{"compound": "ZrNbMn2", "space_group": "P4/mmm, tetragonal", "method": "PBEsol", "formation energy [eV/atom]": -0.12}
{"compound": "Ca3MnNiO6", "space_group": "R-3c", "system": "neutral Ni-on-Mn antisite, 44-atom cell, from the pure elements", "method": "PBEsol", "remark": "not the ground state", "E_form [eV]": 3.03}